Ba3Ir4Ge16 in Fmmm, Ca substituting for Ba (18-fold site), 1 in 6
functional: r2SCAN+rVV10
substitution energy: 0.9 eV

TiCoSi in P-62m, #189, Mg substituting for Ti, x_Mg = 11.1%
functional: PBEsol
average DOS within approximately ±0.4 eV of the Fermi level: 0.697 states/eV per atom

AgHg2InS4 in Cm, #8
functional: PBEsol
incompressibility: 57 GPa

InAl2Sb3 in Pm, #6, neutral In vacancy (site 1 of 2), 24-site supercell, all Δμ = 0 relative to the elemental phases
functional: SCAN
remark: doubtful: it includes the strain energy of another functional's geometry
formation energy E_f: 2.7 eV

Sc5Co2Te in Fmmm, #69, neutral Te antisite on the Co site, supercell of 32 atoms
functional: vdW-DF2
average DOS within approximately ±0.4 eV of the Fermi level: 1.034 states/eV per atom

PbSnSSe in Cm, #8, (010) slab, 6.3 Å thick film
functional: vdW-DF2
valence band maximum below the vacuum level: 4.8 eV

Mg6La2Ge3, (10-10) slab, slab thickness of about 7 Å, surface indexed in the ordered cell
functional: PBEsol
average DOS within approximately ±0.2 eV of the Fermi level: 0.376 states/eV per atom

Ir4P3N5 in P1, #1
functional: PBEsol
remark: doubtful
electron effective mass m*: 1.62 m₀

Mn4FeNi5 in C2/m, (100) surface, 11.5 Å film
functional: r2SCAN
calculated energy gap: 0.0 eV

Rb2KOCl in Cmcm, #63, (110) slab, 15.8 Å thick film
functional: HSE06
electron affinity χ: 0.9 eV

Cs4IrRhBr10 in I4/mmm
functional: r2SCAN
remark: doubtful: it includes the strain energy of another functional's geometry
ΔE_mix vs. P4/mmm Cs2RhBr5 and P4/mmm Cs2IrBr5: -3.711 meV per atom

CdZn3SeS2Te in Imm2, #44
functional: HSE06
calculated energy gap: 1.5 eV